Calculated properties

AsP₃ (R3m, no. 160) / r2SCAN+rVV10 shifted to the HSE06 gap / calculated onset above band gap 1.40 eV / onset of direct absorption at 10 per μm 2.67 eV / direct absorption at 589 nm 1.5 per μm / efficiency of an ideal solar cell 0.5 μm thick by direct absorption 4.2 %
Cs₂CoPd₂Se₄ (Fmmm, no. 69) / r2SCAN+rVV10 shifted to the HSE06 gap / calculated onset above band gap 0.37 eV / onset of direct absorption at 10 per μm 2.27 eV / direct absorption at 589 nm 0.91 per μm / efficiency of an ideal solar cell 0.5 μm thick by direct absorption 18.6 %
CoPdP₂O₇ (C2, no. 5) / r2SCAN+U shifted to the HSE06 gap / calculated onset above band gap 0.10 eV / onset of direct absorption at 10 per μm 3.26 eV / direct absorption at 589 nm 0.00 per μm / efficiency of an ideal solar cell 0.5 μm thick by direct absorption 7.4 %
Ag₂In₂Te₃Se (C2, no. 5) / r2SCAN+rVV10 shifted to the HSE06 gap / calculated onset above band gap 0.11 eV / onset of direct absorption at 10 per μm 2.11 eV / direct absorption at 589 nm 9.9 per μm / efficiency of an ideal solar cell 0.5 μm thick by direct absorption 28.1 %
KHg2RhF8 (P2/m) / r2SCAN shifted to the HSE06 gap / calculated onset above band gap 0.37 eV / onset of direct absorption at 10 per μm 3.67 eV / direct absorption at 589 nm 0.00 per μm / efficiency of an ideal solar cell 0.5 μm thick by direct absorption 5.8 %
NiCo(PO₄)₂ (P2₁/m, no. 11) / r2SCAN+U shifted to the HSE06 gap / calculated onset above band gap 0.02 eV / onset of direct absorption at 10 per μm 1.72 eV / efficiency of an ideal solar cell 0.5 μm thick by direct absorption 29.6 %
KCeCuTe₃ (Cmcm, no. 63) / r2SCAN+rVV10 shifted to the HSE06 gap / calculated onset above band gap 0.36 eV / onset of direct absorption at 10 per μm 1.74 eV / direct absorption at 589 nm 38 per μm / efficiency of an ideal solar cell 0.5 μm thick by direct absorption 22.8 %
Ba2MnP2 (Ibam) / r2SCAN+rVV10 shifted to the HSE06 gap / calculated onset above band gap 0.20 eV / onset of direct absorption at 10 per μm 1.87 eV / direct absorption at 589 nm 20 per μm / efficiency of an ideal solar cell 0.5 μm thick by direct absorption 28.7 %
YVIr₂Sb₂ (Pmn2₁, no. 31) / r2SCAN shifted to the HSE06 gap / calculated onset above band gap 0.63 eV / onset of direct absorption at 10 per μm 1.91 eV / direct absorption at 589 nm 23 per μm / efficiency of an ideal solar cell 0.5 μm thick by direct absorption 15.9 %
FrPbBi (Imm2) / r2SCAN+rVV10 shifted to the HSE06 gap / calculated onset above band gap 0.46 eV / onset of direct absorption at 10 per μm 1.62 eV / direct absorption at 589 nm 68 per μm / efficiency of an ideal solar cell 0.5 μm thick by direct absorption 19.1 %
Cd₅PoS₄ (I4̄m2, no. 119) / r2SCAN+rVV10 shifted to the HSE06 gap / calculated onset above band gap 0.22 eV / onset of direct absorption at 10 per μm 2.57 eV / direct absorption at 589 nm 5.1 per μm / efficiency of an ideal solar cell 0.5 μm thick by direct absorption 14.4 %
MnSb₂Te₄ (C2/m, no. 12) / r2SCAN+rVV10 shifted to the HSE06 gap / calculated onset above band gap 0.23 eV / onset of direct absorption at 10 per μm 1.38 eV / direct absorption at 589 nm 53 per μm / efficiency of an ideal solar cell 0.5 μm thick by direct absorption 25.8 %
Tl₃TaSe₂S₂ (Fmm2, no. 42) / r2SCAN shifted to the HSE06 gap + spin-orbit coupling / calculated onset above band gap 0.38 eV / onset of direct absorption at 10 per μm 2.82 eV / direct absorption at 589 nm 0.00 per μm / efficiency of an ideal solar cell 0.5 μm thick by direct absorption 11.6 %
BaInSb (P3m1) / r2SCAN+rVV10 shifted to the HSE06 gap / calculated onset above band gap 0.21 eV / onset of direct absorption at 10 per μm 0.88 eV / direct absorption at 589 nm 35 per μm / efficiency of an ideal solar cell 0.5 μm thick by direct absorption 17.1 %
RuPSe (P2₁/c, no. 14) / r2SCAN shifted to the HSE06 gap / calculated onset above band gap 0.74 eV / onset of direct absorption at 10 per μm 1.66 eV / direct absorption at 589 nm 18 per μm / efficiency of an ideal solar cell 0.5 μm thick by direct absorption 13.0 %
Yb2Si5N8 (Cc) / r2SCAN shifted to the HSE06 gap / calculated onset above band gap 0.13 eV / onset of direct absorption at 10 per μm 2.96 eV / direct absorption at 589 nm 0.00 per μm / efficiency of an ideal solar cell 0.5 μm thick by direct absorption 15.9 %
C₃₂H₃₆N₂O₄S₂ (P1̄, no. 2) / r2SCAN+rVV10 shifted to the HSE06 gap / calculated onset above band gap 0.13 eV / onset of direct absorption at 10 per μm 2.87 eV / direct absorption at 589 nm 0.00 per μm / efficiency of an ideal solar cell 0.5 μm thick by direct absorption 4.0 %
KTlZrS₃ (P2₁/m, no. 11) / r2SCAN+rVV10 shifted to the HSE06 gap / calculated onset above band gap 0.27 eV / onset of direct absorption at 10 per μm 2.70 eV / direct absorption at 589 nm 2.2 per μm / efficiency of an ideal solar cell 0.5 μm thick by direct absorption 20.1 %
Ba₈As₅Br (I4̄, no. 82) / r2SCAN+rVV10 shifted to the HSE06 gap / calculated onset above band gap 0.04 eV / onset of direct absorption at 10 per μm 2.20 eV / direct absorption at 589 nm 6.3 per μm / efficiency of an ideal solar cell 0.5 μm thick by direct absorption 27.9 %
Mg₂TeS (P3m1, no. 156) / r2SCAN+rVV10 shifted to the HSE06 gap / calculated onset above band gap 0.97 eV / onset of direct absorption at 10 per μm 4.68 eV / direct absorption at 589 nm 0.00 per μm / efficiency of an ideal solar cell 0.5 μm thick by direct absorption 4.3 %
KZnPuSe₃ (Cmcm, no. 63) / r2SCAN+rVV10 shifted to the HSE06 gap / calculated onset above band gap 0.58 eV / onset of direct absorption at 10 per μm 2.74 eV / direct absorption at 589 nm 0.00 per μm / efficiency of an ideal solar cell 0.5 μm thick by direct absorption 10.1 %
LaBi₃Te₆ (P2₁/m, no. 11) / r2SCAN shifted to the HSE06 gap + spin-orbit coupling / calculated onset above band gap 0.14 eV / onset of direct absorption at 10 per μm 1.09 eV / direct absorption at 589 nm 45 per μm / efficiency of an ideal solar cell 0.5 μm thick by direct absorption 6.1 %
K₃Sr₂PaTe₆ (C2/m, no. 12) / r2SCAN+rVV10 shifted to the HSE06 gap / calculated onset above band gap 0.20 eV / onset of direct absorption at 10 per μm 2.62 eV / direct absorption at 589 nm 0.00 per μm / efficiency of an ideal solar cell 0.5 μm thick by direct absorption 13.0 %
KAu₃S₂ (P3̄m1, no. 164) / r2SCAN+rVV10 shifted to the HSE06 gap / calculated onset above band gap 0.57 eV / onset of direct absorption at 10 per μm 2.74 eV / direct absorption at 589 nm 0.00 per μm / efficiency of an ideal solar cell 0.5 μm thick by direct absorption 7.9 %
CaBi₂Se₄ (Cmcm, no. 63) / r2SCAN+rVV10 shifted to the HSE06 gap / calculated onset above band gap 0.24 eV / onset of direct absorption at 10 per μm 2.08 eV / direct absorption at 589 nm 12 per μm / efficiency of an ideal solar cell 0.5 μm thick by direct absorption 26.6 %
Ce₂Hf₂O₅S₂ (I4/mmm, no. 139) / r2SCAN shifted to the HSE06 gap / calculated onset above band gap 0.00 eV / onset of direct absorption at 10 per μm 5.26 eV / direct absorption at 589 nm 0.00 per μm / efficiency of an ideal solar cell 0.5 μm thick by direct absorption 11.5 %
Na₃LiU₃Se₈ (R3̄m, no. 166) / r2SCAN+rVV10 shifted to the HSE06 gap / calculated onset above band gap 0.02 eV / onset of direct absorption at 10 per μm 2.24 eV / direct absorption at 589 nm 0.00 per μm / efficiency of an ideal solar cell 0.5 μm thick by direct absorption 18.2 %
Ca₃CdS₄ (P4/mmm, no. 123) / r2SCAN shifted to the HSE06 gap / calculated onset above band gap 0.35 eV / onset of direct absorption at 10 per μm 3.99 eV / direct absorption at 589 nm 0.00 per μm / efficiency of an ideal solar cell 0.5 μm thick by direct absorption 4.9 %
Sr2MnTaO6 (P21/c) / r2SCAN+U shifted to the HSE06 gap / calculated onset above band gap 0.44 eV / onset of direct absorption at 10 per μm 4.51 eV / direct absorption at 589 nm 0.00 per μm / efficiency of an ideal solar cell 0.5 μm thick by direct absorption 4.7 %
NaNdSe₂ (R3̄m, no. 166) / r2SCAN+rVV10 shifted to the HSE06 gap (remark: 4f levels left out) / calculated onset above band gap 0.80 eV / onset of direct absorption at 10 per μm 3.37 eV / direct absorption at 589 nm 0.00 per μm / efficiency of an ideal solar cell 0.5 μm thick by direct absorption 1.5 %
CsRbZn₂As₂ (P3̄m1, no. 164) / r2SCAN+rVV10 shifted to the HSE06 gap / calculated onset above band gap 0.03 eV / onset of direct absorption at 10 per μm 1.88 eV / direct absorption at 589 nm 15 per μm / efficiency of an ideal solar cell 0.5 μm thick by direct absorption 31.6 %
Rb₃PmSb₂Te₆ (C2/m, no. 12) / r2SCAN+rVV10 shifted to the HSE06 gap (remark: 4f levels left out) / calculated onset above band gap 0.12 eV / onset of direct absorption at 10 per μm 2.13 eV / efficiency of an ideal solar cell 0.5 μm thick by direct absorption 19.9 %